DFT results

r²SCAN run on Hf₂Fe₇ [C2/m, no. 12] finished: elastic stiffness C33 = 223 GPa